Computed values

TaSiC2 [P6_3mc, No. 186]
functional: MACE-MPA-0 (machine-learned potential)
E_f: -0.07 eV atom⁻¹

VTiC2 [R-3m, No. 166]
functional: r²SCAN
remark: doubtful: it includes the strain energy of another functional's geometry
E_f: -0.83 eV atom⁻¹

ZrSiSe4 [Cmmm, No. 65]
functional: SevenNet-l3i5 (machine-learned potential)
E_f: -0.63 eV atom⁻¹

FeCrZr [Amm2, No. 38]
functional: GGA-PBE
E_f: -0.14 eV atom⁻¹

hexagonal NiS, initialized in the P63/mmc phase
functional: GGA-PBEsol
remark: doubtful: it includes the strain energy of another functional's geometry
E_f: -0.37 eV atom⁻¹
observed: formation enthalpy = -92.8 kJ/mol (NiAs type, 298 K)

ZrSnSr2O6 [Pmm2, No. 25]
functional: SevenNet-0 (machine-learned potential)
E_f: -2.73 eV atom⁻¹

W3HfO8 [C2/m, No. 12]
functional: r²SCAN
remark: doubtful: it includes the strain energy of another functional's geometry
E_f: -2.32 eV atom⁻¹

GaAl2Au3Te6 [Cm, No. 8]
functional: GGA-PBEsol
E_f: -0.15 eV atom⁻¹